Calculated properties

With r2SCAN+rVV10, we obtain for BiAuLa (R$\bar{3}$m) a La-5d N(E$_F$) per eV per La atom of 0.37, a La-4f N(E$_F$) per eV per La atom of 0.063, an Au-5d N(E$_F$) per eV per Au atom of 0.027, a Bi-6s N(E$_F$) per eV per Bi atom of 0.012 and a Bi-6p N(E$_F$) per eV per Bi atom of 0.18. Calculations on MnVO4 (Imma) with r2SCAN+U yield a stiffness coefficient c$_{11}$ of 336 GPa, a stiffness coefficient c$_{12}$ of 176 GPa, a stiffness coefficient c$_{13}$ of 35.9 GPa, a stiffness coefficient c$_{22}$ of 415 GPa, a stiffness coefficient c$_{23}$ of 33.4 GPa and a stiffness coefficient c$_{33}$ of 135 GPa. With r2SCAN+rVV10, we obtain for AuSmSb$_2$ (P4/nmm) an average volume per atom of 24.5 Å³ per atom. Calculations on Tl$_3$TeCl$_7$ (Cm) with r2SCAN+rVV10 yield a m*$_e$ (∥ layers) of 0.37 m_0, a density of states effective mass for electrons of 0.72 m_0, a conduction band effective density of states N$_c$ at room temperature of 1.5e+19 cm^-3, an energy difference between the first and second conduction bands of 0.59 eV, an effective mass (holes) of 1.4 m_0 and a hole eff. mass (in-plane) of 1.0 m_0. With hybrid DFT (HSE06), we obtain for Mn$_3$Ni$_2$O$_8$ (Pmn2$_1$) a calculated E$_{gap}$ of 2.95 eV. With r2SCAN+rVV10, we obtain for AuBa$_6$N$_3$ (P2$_1$/m) a total spin magnetic moment with spin-orbit coupling of 0.29 μB per formula unit. Calculations on PtMnCl$_6$ (C2) with r2SCAN+U+rVV10 yield a shear modulus of elasticity of 10.0 GPa, a Young's modulus E of 25.5 GPa, a Poisson's ratio ν of 0.28, a calculated density of 4.03 g/cm3, a bulk modulus under hydrostatic loading of 17.9 GPa and a universal anisotropy of 1.7. With r2SCAN+rVV10, we obtain for Dy$_4$N$_2$Te$_3$ (P2$_1$/c) an E$_f$ of -1.85 eV atom⁻¹. Calculations on Fe$_2$Ta (Fd$\bar{3}$m) with DFT (r2SCAN) yield a magnitude of m$_s$(Ta) with SOC of 0.28 Bohr magnetons, a magnitude of m$_s$(Fe) with SOC of 2.36 Bohr magnetons and a total spin magnetic moment with spin-orbit coupling of 4.09 μB per formula unit. With DFT (r2SCAN), we obtain for pyrochlore Os$_2$KO$_6$ a L* of 60, an a* coordinate in CIELAB color space of 31, a CIE b* of 12 and a metric chroma C*$_{ab}$ of 33. With DFT (r2SCAN), we obtain for AuAg$_3$La$_4$ (Pmm2) a reflectance at 450 nm of 41 %, a reflectance at 550 nm of 53 %, a reflectance at 633 nm of 65 % and a reflectance at 650 nm of 66 %. With DFT (r2SCAN), we obtain for GaPtRh$_4$ (Cmmm) a reflectance at 450 nm of 66 %, a reflectance at 550 nm of 72 %, a reflectance at 633 nm of 74 % and a reflectance at 650 nm of 75 %. Calculations on Rh$_4$Ru (I4/m) with DFT (r2SCAN) yield a shear modulus of elasticity of 177 GPa, a Young's modulus E of 443 GPa, a Poisson's ratio ν of 0.25, a calculated density of 12.5 g/cm3, a bulk modulus under hydrostatic loading of 294 GPa and a universal anisotropy of 0.27. Calculations on Nb2Fe3Sn (P63/mmc) with DFT (r2SCAN) yield a relative change in magnetic moment per unit volumetric strain, (dM/M)/(dV/V) of 1.33 and a bulk modulus under hydrostatic loading of 156 GPa. With r2SCAN+rVV10, we obtain for Li2CeAcTe4 (P2/m) a calculated minimum direct band gap of 0.98 eV and a calculated E$_g$ (with SOC) of 0.93 eV. With r2SCAN+rVV10, we obtain for Ac$_4$SiS$_3$ (I4/mmm) an average interband ε₂ between 800 and 2500 nm of 6.8. Calculations on In3Cr2Br9 (P3m1) with r2SCAN+U+rVV10 yield an average volume per atom of 29.2 Å³ per atom. With r2SCAN+rVV10, we obtain for Bi$_2$HoK$_3$Se$_6$ (C2/m) an average volume per atom of 29.4 Å³ per atom. With DFT (r2SCAN), we obtain for CaCu5-type GdFe5 (P6/mmm) a Gd-site V$_{zz}$ of 14.4 ×10²¹ V/m², a η$_Q$(Gd) of 0.00, a magnitude of C$_Q$(Gd) of 441 MHz and a highest ν$_{NQR}$(Gd) of 221 MHz. Calculations on RuNbBaAs$_2$ (I$\bar{4}$m2) with DFT (r2SCAN) yield a Re ε$_r$ at 633 nm wavelength of 4.8 and an imaginary part of the dielectric constant at a wavelength of 633 nm of 14. With DFT (r2SCAN), we obtain for Na3Ce2ScS6 (C2/m) an electron effective mass at 4° from [101] of 0.96 m_0, an electron effective mass along the b axis of 1.0 m_0 and an electron effective mass at 4° from [10$\bar{1}$] of 1.3 m_0. With r2SCAN+rVV10, we obtain for MgEuCsSe$_3$ (Cmcm) a calculated E$_{gap}$ of 0.00 eV. With DFT (r2SCAN), we obtain for MoW$_6$Zr (P4/mmm) an average volume per atom of 16.4 Å³ per atom. Calculations on Zn$_2$PdIr$_2$MgY$_3$ (Amm2) with DFT (r2SCAN) yield a N(E$_F$) including spin-orbit coupling of 0.60 per eV per atom.